Simulation summary

- SiC (space group F-43m), Al_Si at the Si core of the Lomer edge dislocation, Burgers vector 1/2⟨110⟩, line along ⟨110⟩, glide plane (001), core structure: 5/7 ring, one defect per 12.3 Å of line: HSE06 on r2SCAN geometries (remark: the same calculation in r2SCAN missed its lab check in Si; the crystal between the cell's cores is strongly sheared) segregation energy to the dislocation for charge state -1, sign chosen so that positive means attraction 0.73 eV
- Al (space group Fm-3m), Ti on Al's site at the 1/2⟨110⟩ 60° dislocation, Burgers vector 1/2⟨110⟩, line along ⟨110⟩, glide plane (111), one defect per 8.5 Å of line: r2SCAN on PBEsol geometries (remark: this method missed its lab check; only the best place tried, as it's hardly bound or is repelled) E$_b$ to the dislocation, positive if attractive 0.01 eV
- C (space group Fd-3m), O_C at the 60° perfect dislocation, Burgers vector 1/2⟨110⟩, line along ⟨110⟩, glide plane (111), core structure: glide set, with a 5/7 ring and its core atoms paired along the line, one defect per 10.1 Å of line: HSE06 on r2SCAN geometries (remark: the same calculation in r2SCAN missed its lab check in Si) segregation energy to the dislocation for charge state 0, sign chosen so that positive means attraction 4.63 eV, segregation energy to the dislocation for charge state +1, sign chosen so that positive means attraction 3.97 eV, segregation energy to the dislocation for charge state -1, sign chosen so that positive means attraction 5.33 eV
- Mo (space group Im-3m), Cr substituting for Mo at a ⟨100⟩ edge dislocation, slip vector ⟨100⟩ on (011), line sense along ⟨011⟩, one defect per 8.9 Å of dislocation length: DFT-PBEsol (remark: the same calculation in r2SCAN missed its lab check in other metals) E$_b$ to the dislocation, positive if attractive 1.11 eV